DFT results

r²SCAN+rVV10 predicts that GaN in the flat-layer P6_3/mmc-type hexagonal structure (planarity imposed), 8.33% of cation sites occupied by Y (pinned to the wurtzite polymorph's (0001) surface mesh, biaxial in-plane strain of -2%, cation disorder from a single Ga$_{44}$Y$_{4}$N$_{48}$ SQS) (remark: not checked against measurements) has a lattice constant a of 3.167 Å and a c of 5.591 Å.
r²SCAN + Landauer transport gives the (11$\bar{2}$0) twin–matrix interface in TaN (structure type WC) (remark: this method missed its lab check on pure metals' clean boundaries; sensitive to the cell, as the crystal has few channels) a resistance-area product of 228 fΩ m², a mean reflection coefficient for electrons of 88.8 % and a Landauer conductance divided by cross-sectional area of 0.003892 ×10¹⁵ S/m².
r²SCAN + Boltzmann transport with a constant mean free path predicts that PdBe5 (F-43m) (r2SCAN structure) (remark: this method missed its lab check) has a 295 K Hall concentration (unsigned, from the mean Hall coefficient) of 0.847 ×10²² cm⁻³ and a Hall mobility per nm of mean free path at 295 K of 3.02 cm²/(V s).
hybrid DFT (HSE06) predicts that Si on Ga's site next to a vacancy of O in InGaZnO4 (P2/m) (with its cations ordered, on the O site with 1 Ga + 3 In neighbours at a mean 2.15 Å, net spin 0 μB at charge +3 and 1 μB at charge +2) (remark: one charge is never the lowest (negative U); the pair isn't bound at some charges; such energies were too low in their lab check) has a Franck-Condon photoionization energy for electron release from charge +2 of 1.23 eV and an E$_{em}$^vert (h⁺ capture, initial q = +2) of 1.79 eV.
unimolecular rate theory on CCSD(T)//PBE0-D3(BJ) predicts that gaseous AlH2(Me-amd) (10 Pa in 100 Pa of N2, Me-amd: N,N'-dimethylacetamidinate) (remark: the same calculation in ωB97M-V missed its lab check on main-group rates) has a decadic logarithm of the overall unimolecular decomposition rate by single-step reactions, in s⁻¹, at 100 °C of -19.0, a decadic logarithm of the overall unimolecular decomposition rate by single-step reactions, in s⁻¹, at 200 °C of -12.5, a decadic logarithm of the overall unimolecular decomposition rate by single-step reactions, in s⁻¹, at 300 °C of -8.2, a decadic logarithm of the overall unimolecular decomposition rate by single-step reactions, in s⁻¹, at 400 °C of -5.2 and a temperature at which the overall one-step unimolecular dissociation rate reaches 0.01 s⁻¹ of 545 °C.
ωB97X-D3(BJ) gives gaseous SnF2Br2⁺ (doublet, cation of: dibromodifluorotin) an E$_{ZPE}$ of 0.156 eV, an ω$_{min}$ (harmonic) of 78 1/cm and a maximum harmonic wavenumber ν̃_max of 730 1/cm.
B2GP-PLYP-D3(BJ)//ωB97X-D3(BJ) predicts that gaseous HfCl2(NH2)2 (name: diamidodichlorohafnium) (remark: not checked against measurements) has an ionization energy without geometry relaxation of 9.88 eV, an adiabatic ionization potential of 9.17 eV, an AEA of 0.17 eV and an anion vertical electron detachment energy (VEDE) of 1.68 eV.
PBEsol ΔSCF on HSE06 geometries gives an O atom (bonded to 2 Al at 1.78 to 1.81 Å and 1 Zn at 2.20 Å; 4.1 Å from the defect's centre; 0.6 Å into the amorphous Al2O3 from the interface) at an O vacancy with 2 N in place of 2 O beside it (charge +3; spin moment 1 μB; 1.3 Å into the amorphous Al2O3 from the interface) in a stack of a-Al$_{2}$O$_{3}$-coated a-InGaZn$_{4}$O$_{7}$ (remark: atoms' shifts narrowly missed their lab check; one small model of the interface; includes a wider rearrangement of the stack; atoms move off their sites; includes this model's interface dipole) an O 1s initial-state shift with respect to the average binding energy in the interior of the amorphous InGaZn$_{4}$O$_{7}$ without the defect of 0.05 eV and a core-hole relaxation contribution to the O 1s chemical shift vs. the defect-free a-InGaZn$_{4}$O$_{7}$ interior average of 0.78 eV.
r²SCAN+rVV10 gives the intralayer Mo interstitial in freestanding monolayer 2H-MoS$_{2}$ under 2% biaxial tensile strain (remark: not checked against measurements) an E$_{form}$ (neutral, bcc Mo reference) of 3.53 eV, a formation energy of the neutral defect under Mo-rich conditions of 3.53 eV and a formation energy of the neutral defect under S-rich conditions of 6.27 eV.
PBEsol + Kubo-Greenwood gives anti-site disordering in TaSi$_{2}$ (P6$_{2}$22) (long-range order parameter S = 0.50, with 1 fully ordered and 0 fully disordered, static lattice, directionally averaged) (remark: not checked against measurements; the lattice partly rebuilt itself on relaxing; a cell changed shape, which a film might not allow) a residual resistivity ρ$_{0}$ of 163 μΩ·cm.
rev-vdW-DF2 predicts that adsorbed SiF$_{3}$CH$_{3}$ on Ir(111) (remark: this method missed its lab check on binding energies) has a harmonic ΔG$_{ads}$ at 200 °C, 10 Pa of 0.83 eV, a harmonic ΔG$_{ads}$ at 300 °C, 10 Pa of 1.05 eV and a harmonic ΔG$_{ads}$ at 400 °C, 10 Pa of 1.26 eV.
ωB97M-V/SMD//B3LYP-D4 gives the first transition state in the aqueous cleavage of the Ge-F bond of [GeF4-F]⁻ by OH⁻ (3 further explicit waters, etchant at 1 mol/L, associative path; at this point: Ge-O forms and H transfer) (remark: continuum solvation is poor at so high a charge) a Ge–F(leaving group) Wiberg bond index of 0.61, an intrinsic atomic orbital partial charge on the central germanium atom of 1.96 e, an IAO atomic charge on the departing F atom of -0.58 e and a WBI(Ge–O, forming) of 0.03.